Calculated properties

At the transition-state theory on rev-vdW-DF2//r2SCAN+rVV10 (no better than guessing on published processes) level, the initial uptake of MoCl5 after the inhibitor pyridine (100 Pa; a layer with a one-molecule gap in each cell wherever it stays) on clean molybdenum (110) versus OH-terminated amorphous HfO2 (6.7 OH/nm²) (precursor at 10 Pa) (remark: this method missed its lab check on sticking probabilities; first steps on ideal surfaces, not a film's selectivity; one patch of a glass that a learned potential made; the limits are for a further step that takes 1 s or no time; this approach missed its lab check on selectivity; uptake on HfO2 may be too high; uptake on Mo(110) may be too high) shows a lower bound on the uptake rate on Mo(110) relative to that on HfO2 at 550 °C, as log10 of -3.0 and an upper limit of the log10 uptake-rate ratio Mo(110)/HfO2 at 550 °C of 0.0.